Calculated properties

r²SCAN+rVV10 run on Mg6PdBi3 [P21/m] finished: Pd-4d N(E_F) per eV per Pd atom = 0.033, Bi-6s N(E_F) per eV per Bi atom = 0.007, Bi-6p N(E_F) per eV per Bi atom = 0.34
r2SCAN run on PdGe12Si16P3 [P1] finished: Pd-4d N(E_F) per eV per Pd atom = 0.41, Ge-4s N(E_F) per eV per Ge atom = 0.028, Ge-4p N(E_F) per eV per Ge atom = 0.076, Si-3p N(E_F) per eV per Si atom = 0.091, P-3p N(E_F) per eV per P atom = 0.053